DFT results

Within PET-OMAD-S+D3(BJ) (machine-learned potential), ZrSSe (P21/m) (-0.75% biaxial strain in the (100) plane) is found to have an energy relative to the unstrained cell of 1.108 meV/atom and a mean in-plane stress, positive in tension of -1.077 GPa. Within PBEsol+U, BeZnS$_2$ (beryllium zinc sulfide) (Pmc2$_1$) (remark: doubtful) is found to have a mean electron effective mass of 0.38 m_e. Within PBEsol, Na$_4$Ag$_2$PSb (Amm2) (remark: without LO-TO splitting) is found to have a highest zone-center phonon frequency of 306 cm-1. Within PBEsol, TiRh2Al3 (P4/mmm) (+0.75% biaxial strain in the (001) plane) is found to have a density of states within about 0.2 eV of the Fermi level of 0.404 states/eV per atom, an energy relative to the unstrained cell of 1.017 meV/atom and a mean in-plane stress, positive in tension of 1.710 GPa. Within SG4, Na4Br3I (Pm-3m) is found to have a bulk modulus of 18 GPa. Zr$_3$VRu$_4$ intermetallic (Im$\bar{3}$m) was studied in HSE06, where its theoretical band gap equals 0.00 eV. AgIn3Sb2Te2 (P-4m2) was studied in SevenNet-0 (machine-learned potential), where its volume equals 36.0 Å³/atom. In$_3$GaSb$_4$ (indium gallium antimonide) (I$\bar{4}$2m) was studied in HSE06, where its lowest optical phonon at the zone centre (negative if imaginary) equals 46.15 cm⁻¹. Within PBEsol, AuNiS$_2$ (gold nickel sulfide) (R$\bar{3}$m) is found to have a density of 7.938 g/cm³, a mean distance to the nearest neighbour of 2.265 Å, a lattice constant a of 3.336 Å, a lattice constant c of 20.82 Å and a mean distance from the Ni site to its 6 nearest neighbours of 2.254 Å. Rb$_2$Sr$_2$AsSb (P4mm) was studied in PET-MAD-S 1.6 (machine-learned potential), where its formation energy equals -0.98 eV/atom. GdAsO4 (I41/amd) was studied in PET-OMat-S (machine-learned potential), where its lowest optical phonon at the zone centre (negative if imaginary) equals 86.03 cm⁻¹. Nb$_8$Pd intermetallic (I4/mmm) was studied in r2SCAN+SOC, where its volume equals 17.7 Å³/atom.